Calculated properties

r2SCAN predicts that a (01-12)-oriented NiCo₃Ta₂ surface in R-3m, #166 has a surface energy of 2.93 J/m².
r2SCAN gives IrNi₁₁ in P-62m, #189 a volume of 10.9 Å³ per atom.
r2SCAN predicts that pyrochlore yttrium hafnate has a formation energy of -3.83 eV per atom.
r²SCAN+rVV10 predicts that Au2MoO4(CO2) in I-42m has a formation energy of -1.11 eV per atom.
r2SCAN predicts that MoCu6 in P-1 has a formation energy of 0.05 eV per atom.
r²SCAN+rVV10 predicts that WTi₂O₇ in P1, #1 (no spin) has a volume of 12.5 Å³ per atom.
r2SCAN predicts that the (11-20) surface of Sr7Sc6ZrO18 in R-3 has a surface energy of 1.10 J/m².
r²SCAN+rVV10 predicts that NbHgSe₃ in C2, #5 has a density of 6.45 g/cm³, an energy above competing phases of 73 meV/atom and a cohesive energy of 3.76 eV/atom.
r²SCAN, by a search for non-collinear orders gives IrBiKO₆ in P312, #149 a net moment with spins free to turn of 0.00 μB per formula unit.
HSE06 gives Ra₂SiO₄ in Pnma, #62 a formation energy of -2.97 eV per atom.
r2SCAN predicts that PdNi₂Ba₂O₅ in I-4m2, #119 has a largest atomic moment of 1.51 μB, a magnetisation of 0.00 T and a lead of parallel spins over the best other order of -183 meV per magnetic atom.
r²SCAN+rVV10 gives Ge5OSe4 in P-3 a formation energy of -0.38 eV per atom.
r²SCAN+rVV10 predicts that MgTeO₄ in P2₁/c, #14 has a density of 5.41 g/cm³, an energy above competing phases of -54 meV/atom and a cohesive energy of 4.46 eV/atom.
r2SCAN gives a (001)-oriented LiLuN₄O₁₂ surface in P1, #1 a surface energy of 0.13 J/m².
r2SCAN predicts that Cu₂GeMoO₆ in P-1, #2 has a formation energy of -1.51 eV per atom.
r²SCAN+U+rVV10 predicts that CuNi2O4 in P-1 has a calculated band gap of 0.55 eV.